Calculated properties

Task: estimate the mBEEF result for tetragonal MgBeSn<sub>2</sub>As<sub>4</sub> [I-4].
Answer: hole effective mass (harmonic mean over directions) 0.182 m₀

Q: What does r2SCAN give for orthorhombic SrMg<sub>2</sub>CrN<sub>4</sub> [Pmn2<sub>1</sub>]?
A: The hole effective mass (harmonic mean over directions) is 1.808 m₀.

Task: estimate the r2SCAN result for CaScInO4 [Cmc21].
Answer: hole effective mass (harmonic mean over directions) 4.853 m₀ and enthalpy of mixing ΔH<sub>mix</sub> from the Cmcm end members CaSc<sub>2</sub>O<sub>4</sub> and CaIn<sub>2</sub>O<sub>4</sub> 15.38 meV atom⁻¹

Q: What does AM05 give for BaSrCa2Zn2N4 [Amm2]?
A: The hole effective mass (harmonic mean over directions) is 0.691 m₀ and the enthalpy of mixing ΔH<sub>mix</sub> from the I4mm end members SrCaZnN<sub>2</sub> and BaCaZnN<sub>2</sub> is 11.13 meV atom⁻¹.

Q: What does r2SCAN give for rhombohedral Rb<sub>2</sub>SrCr<sub>2</sub>O<sub>8</sub> [R-3m] (remark: doubtful)?
A: The hole effective mass (harmonic mean over directions) is 2.905 m₀.

Task: estimate the r2SCAN result for Mg2SnGe3O6 [Cm].
Answer: hole effective mass (harmonic mean over directions) 1.472 m₀ and median optical transition energy 5.688 eV

Q: What does LDA give for monoclinic MgCdZn<sub>2</sub>Se<sub>4</sub> [Cm]?
A: The hole effective mass (harmonic mean over directions) is 0.221 m₀.

Q: What does r2SCAN give for tetragonal K<sub>2</sub>CdGeS<sub>4</sub> [I-42m]?
A: The hole effective mass (harmonic mean over directions) is 0.956 m₀.

Measurements on ZnSiP2 (I-42d) find a hole mass of 0.4 m_e (300 K, Hall effect).
Q: What does HSE06 give for orthorhombic ZnSiP<sub>2</sub> [Fdd2]?
A: The hole effective mass (harmonic mean over directions) is 0.306 m₀.

Q: What does r2SCAN+D3(BJ) give for monoclinic In<sub>2</sub>Sb<sub>2</sub>SeS [Pm]?
A: The hole effective mass (harmonic mean over directions) is 0.799 m₀ and the enthalpy of mixing ΔH<sub>mix</sub> from the Pm end members InSbSe and InSbS is -2.716 meV atom⁻¹.

Q: What does vdW-DF2 give for Fr2RbLuF6 [Fm-3m] (remark: doubtful)?
A: The hole effective mass (harmonic mean over directions) is 6.827 m₀.

Task: estimate the r2SCAN-L result for rhombohedral CsLi<sub>2</sub>BiBr<sub>6</sub> [R-3].
Answer: hole effective mass (harmonic mean over directions) 2.439 m₀

Q: What does r2SCAN give for tetragonal ZnCN<sub>2</sub> [I-42d] (remark: doubtful)?
A: The hole effective mass (harmonic mean over directions) is 1.710 m₀.

Task: estimate the r2SCAN result for Na2In2AsP [P-1].
Answer: hole effective mass (harmonic mean over directions) 0.519 m₀, arithmetic mean of the Voigt and Reuss shear moduli 15.95 GPa, E<sub>Hill</sub> 41.29 GPa, enthalpy of mixing ΔH<sub>mix</sub> from the C2/m end members NaInP and NaInAs 0.753 meV atom⁻¹, Poisson's ratio (Voigt–Reuss–Hill average) 0.294 and longitudinal acoustic velocity (polycrystalline average) 3.673 km/s

Q: What does vdW-DF-cx+SOC give for MnK₂H₆ [Fm-3m] (remark: doubtful)?
A: The hole effective mass (harmonic mean over directions) is 2.401 m₀.

Q: What does PBEsol give for monoclinic GaAlPSb [Cm] (remark: doubtful: the gap is so narrow that the bands may be inverted)?
A: The hole effective mass (harmonic mean over directions) is 0.209 m₀.

Q: What does r2SCAN give for tetragonal Ti<sub>2</sub>RuPtBi<sub>2</sub> [I-42d]?
A: The hole effective mass (harmonic mean over directions) is 0.479 m₀.

Task: estimate the r2SCAN result for orthorhombic CsRbLi<sub>2</sub>Cd<sub>2</sub>Te<sub>4</sub> [C222].
Answer: hole effective mass (harmonic mean over directions) 0.591 m₀, arithmetic mean of the Voigt and Reuss shear moduli 11.25 GPa, E<sub>Hill</sub> 28.36 GPa, enthalpy of mixing ΔH<sub>mix</sub> from the I-4m2 end members CsLiCdTe<sub>2</sub> and RbLiCdTe<sub>2</sub> 1.656 meV atom⁻¹, Poisson's ratio (Voigt–Reuss–Hill average) 0.261 and longitudinal acoustic velocity (polycrystalline average) 2.697 km/s

Q: What does TASK give for tetragonal CaMgP [I4/mmm]?
A: The hole effective mass (harmonic mean over directions) is 0.383 m₀.

Q: What does r2SCAN+D3(BJ) give for a sheet of hexagonal ordered InTe<sub>0.5</sub>Se<sub>0.5</sub> [P6<sub>3</sub>mc] (1 monolayer)?
A: The hole effective mass (harmonic mean over directions) is 0.239 m₀.

Task: estimate the r2SCAN result for trigonal ordered AlP<sub>0.25</sub>As<sub>0.75</sub> [P3m1].
Answer: hole effective mass (harmonic mean over directions) 0.355 m₀

Q: What does LDA give for In3GaSe4 [Pm] (remark: doubtful: the gap is so narrow that the bands may be inverted)?
A: The hole effective mass (harmonic mean over directions) is 0.083 m₀.

Task: estimate the MS1 result for trigonal Mg<sub>2</sub>PbF<sub>6</sub> [P-31m] (remark: doubtful).
Answer: hole effective mass (harmonic mean over directions) 1.223 m₀

Task: estimate the vdW-DF2 result for orthorhombic LaSO [Cmce] (remark: doubtful).
Answer: hole effective mass (harmonic mean over directions) 0.733 m₀